1. bare W(110) surface relative to amorphous SiO2 with 4.1 OH nm⁻², initial uptake of TaCl5 after the inhibitor (dimethylamino)trimethylsilane (100 Pa; a layer with a one-molecule gap in each cell wherever it stays), P_prec = 10 Pa: transition-state theory on rev-vdW-DF2//r2SCAN+rVV10 (no better than guessing on published processes) (remark: this method missed its lab check on sticking probabilities; first steps on ideal surfaces, not a film's selectivity; one patch of a glass that a learned potential made; the slab has a lower form; this approach missed its lab check on selectivity; uptake on W(110) may be too high) log10 of the uptake rate on W(110) over that on SiO2 (250 °C) 6.1